Calculated properties

Crystal & Space group & Case & Method & Remark & Result \\
\hline
gold(I) cyanide & P6mm & T = 300 K & r²SCAN+rVV10 & - & κ$_{L}$,a 1.2 W/(m K); lattice contribution to the b-axis thermal conductivity 1.2 W/(m K); κ$_{L}$,c 55 W/(m K) \\
ScTiSbO$_{6}$ & P$\bar{3}$1c & T = 600 K & r2SCAN & - & κ$_{ph}$ 3.6 W/(m K); κ$_{L}$ (isotopically pure) 3.6 W/(m K); lattice thermal conductivity including grain-boundary scattering (100 nm grains) 3.0 W/(m K); phononic thermal diffusivity 1.1 mm²/s; volumetric heat capacity at constant volume 3.33 MJ/(m³ K); heat-capacity-weighted anharmonic linewidth-to-frequency ratio in percent 4.6 \\
Ga$_{7}$S$_{10}$ & R32 & T = 600 K & r2SCAN & - & κ$_{L}$,a 2.0 W/(m K); lattice contribution to the b-axis thermal conductivity 2.0 W/(m K); κ$_{L}$,c 3.2 W/(m K) \\
MnAsS4 & C2/m & at 300 K & r²SCAN+rVV10 & metallic, and in good metals electrons carry most of the heat; the lattice part leaves out scattering by electrons, so may be too high & κ$_{L}$,a 2.6 W/(m K); lattice contribution to the b-axis thermal conductivity 22 W/(m K); κ$_{L}$,c 22 W/(m K) \\
Ca$_{2}$AlGeP & P2$_{1}$/m & T = 300 K & r2SCAN & - & κ$_{L}$,a 1.7 W/(m K); lattice contribution to the b-axis thermal conductivity 3.0 W/(m K); κ$_{L}$,c 1.7 W/(m K) \\
BeP2 & P41212 & at 300 K & r2SCAN & - & κ$_{L}$,a 67 W/(m K); lattice contribution to the b-axis thermal conductivity 67 W/(m K); κ$_{L}$,c 47 W/(m K) \\
Cr$_{4}$GeSe$_{8}$ & F$\bar{4}$3m & T = 300 K & r2SCAN & metallic, and in good metals electrons carry most of the heat; the lattice part leaves out scattering by electrons, so may be too high & κ$_{ph}$ 7.6 W/(m K); κ$_{L}$ (isotopically pure) 7.7 W/(m K); lattice thermal conductivity including grain-boundary scattering (100 nm grains) 3.4 W/(m K); phononic thermal diffusivity 4.3 mm²/s; volumetric heat capacity at constant volume 1.75 MJ/(m³ K); heat-capacity-weighted anharmonic linewidth-to-frequency ratio in percent 0.84 \\
Ba2(BO3)Br & P-3m1 & at 600 K & r2SCAN & - & κ$_{L}$,a 1.2 W/(m K); lattice contribution to the b-axis thermal conductivity 1.2 W/(m K); κ$_{L}$,c 0.60 W/(m K) \\